Task: estimate the PBE+D3(BJ) result for ScB5P6 (space group Amm2, #38).
Answer: theoretical density 2.539 g/cm^3, average nearest-neighbor distance ⟨d_NN⟩ 1.900 Å, lattice parameter along the a axis 6.250 Å, lattice constant b 3.247 Å, lattice parameter c 18.37 Å and average nearest-neighbor distance at the 3-coordinate Sc site 2.326 Å

Task: estimate the DFT (LDA) result for LiTa2O5 (space group Cmcm).
Answer: theoretical density 6.958 g/cm^3, average nearest-neighbor distance ⟨d_NN⟩ 1.863 Å, lattice parameter along the a axis 3.977 Å, lattice constant b 9.523 Å, lattice parameter c 11.31 Å and avg. 1NN shell distance (Ta site) 1.752 Å

Task: estimate the DFT-PBE result for TiNbRu2 (space group Pmma, #51).
Answer: theoretical density 9.315 g/cm^3, average nearest-neighbor distance ⟨d_NN⟩ 2.646 Å, lattice parameter along the a axis 4.423 Å, lattice constant b 3.080 Å, lattice parameter c 8.976 Å and average nearest-neighbor distance at the 14-coordinate Nb site 2.917 Å

Task: estimate the DFT-PBE result for galena (lead monosulfide).
Answer: theoretical density 7.344 g/cm^3, average nearest-neighbor distance ⟨d_NN⟩ 3.002 Å, lattice parameter along the a axis 6.004 Å and average nearest-neighbor distance at the 6-coordinate S site 3.002 Å
Measurements on it find a density of 7.6 g/cm³ (cubic, 298 K) and a = 5.95 Å (rock salt).

Task: estimate the DFT (LDA) result for ScGa2AlSe6 (space group R3, #146).
Answer: theoretical density 5.388 g/cm^3, average nearest-neighbor distance ⟨d_NN⟩ 2.504 Å, lattice parameter along the a axis 6.465 Å, lattice parameter c 17.50 Å and average nearest-neighbor distance at the 4-coordinate Se site 2.591 Å

Q: What does DFT-PBEsol give for Sn3SSe2 (space group Immm, #71)?
A: The theoretical density is 5.939 g/cm^3, the average nearest-neighbor distance ⟨d_NN⟩ is 2.914 Å, the lattice parameter along the a axis is 4.159 Å, the lattice constant b is 5.890 Å, the lattice parameter c is 12.47 Å and the average nearest-neighbor distance at the 6-coordinate Sn site is 2.942 Å.

Task: estimate the DFT-r2SCAN result for GaAlSb2 (space group Cm, #8).
Answer: theoretical density 4.832 g/cm^3, average nearest-neighbor distance ⟨d_NN⟩ 2.661 Å, lattice parameter along the a axis 22.54 Å, lattice constant b 4.347 Å, lattice parameter c 7.160 Å and conventional unit-cell parameter β 90.00 deg

Task: estimate the PBE+D3(BJ) result for TiSTe (space group P3m1, #156).
Answer: theoretical density 5.255 g/cm^3, average nearest-neighbor distance ⟨d_NN⟩ 2.568 Å, lattice parameter along the a axis 3.452 Å, lattice parameter c 25.42 Å and average nearest-neighbor distance at the 6-coordinate Ti site 2.604 Å

Task: estimate the PBE+D3(BJ) result for InB3N4 (space group Pmm2, #25).
Answer: theoretical density 3.778 g/cm^3, average nearest-neighbor distance ⟨d_NN⟩ 1.491 Å, lattice parameter along the a axis 2.654 Å, lattice constant b 6.088 Å, lattice parameter c 5.530 Å and average nearest-neighbor distance at the 3-coordinate In site 1.987 Å

Q: What does PBE+D3(BJ) give for HfTe2 (hafnium(IV) telluride) (space group P-3m1, #164)?
A: The theoretical density is 8.407 g/cm^3, the average nearest-neighbor distance ⟨d_NN⟩ is 2.870 Å, the lattice parameter along the a axis is 3.883 Å, the lattice parameter c is 6.559 Å and the average nearest-neighbor distance at the 3-coordinate Te site is 2.870 Å.
Experiment gives it a = 3.95, c = 6.66 Å (hexagonal).

Task: estimate the DFT-PBE result for alpha-quartz germanium(IV) oxide (space group P3221, #154).
Answer: theoretical density 4.031 g/cm^3, average nearest-neighbor distance ⟨d_NN⟩ 1.766 Å, lattice parameter along the a axis 5.088 Å, lattice parameter c 5.766 Å and average nearest-neighbor distance at the 4-coordinate Ge site 1.768 Å
As measured, it has a density of 4.228 g/cm³ (α-quartz type, 298 K) and a = 4.985, c = 5.648 Å (trigonal).

Task: estimate the DFT-PBE result for cubic vacancy-ordered double perovskite rubidium hexaiodotellurate(IV).
Answer: theoretical density 4.154 g/cm^3, average nearest-neighbor distance ⟨d_NN⟩ 3.246 Å, lattice parameter along the a axis 11.92 Å and avg. 1NN shell distance (I site) 2.969 Å

Task: estimate the DFT-PBE result for Fe3Co2Mn (space group Cmmm, #65).
Answer: theoretical density 8.208 g/cm^3, average nearest-neighbor distance ⟨d_NN⟩ 2.458 Å, lattice parameter along the a axis 4.036 Å, lattice constant b 12.10 Å, lattice parameter c 2.819 Å and average nearest-neighbor distance at the 14-coordinate Mn site 2.626 Å

Q: What does DFT-PBEsol give for In5PAs4 (space group R3m, #160)?
A: The theoretical density is 5.428 g/cm^3, the average nearest-neighbor distance ⟨d_NN⟩ is 2.609 Å, the lattice parameter along the a axis is 4.277 Å, the lattice parameter c is 52.40 Å and the average nearest-neighbor distance at the 4-coordinate In site is 2.620 Å.

Q: What does DFT-PBE give for TaVO5 (space group P2/m, #10)?
A: The theoretical density is 5.635 g/cm^3, the average nearest-neighbor distance ⟨d_NN⟩ is 1.846 Å, the lattice parameter along the a axis is 7.081 Å, the lattice constant b is 3.732 Å, the lattice parameter c is 7.363 Å and the conventional unit-cell parameter β is 109.1 deg.

Task: estimate the DFT-PBE result for SnHfSi2O8 (space group C2, #5).
Answer: theoretical density 3.204 g/cm^3, average nearest-neighbor distance ⟨d_NN⟩ 1.686 Å, lattice parameter along the a axis 7.873 Å, lattice constant b 8.104 Å, lattice parameter c 7.821 Å and conventional unit-cell parameter β 90.56 deg